Calculated properties

Formula	Symmetry	Case	Functional	Result
tetragonal Ba2 O6 Ti1 Zr1	P4mm, No. 99	-	HSE	calculated smallest direct gap 3.999 eV
monoclinic C2 N4 Nb5 Ta1	C2/m, No. 12	(010) in-plane biaxial strain of -1.6%	GGA-PBE	volume per atom 10.8 Å^3/atom
rhombohedral Ca2 I1 N1	R3̄m, No. 166	-3% uniaxial strain parallel to [112̄0]	CHGNet 0.3.0 (machine-learned potential)	strain energy per atom 5.442 meV/atom; σ_uniaxial (tensile > 0) -2.604 GPa
rhombohedral Ge1 Hf5 N8	R3̄m, No. 166	-	HSE06@PBE	calculated smallest direct gap 1.798 eV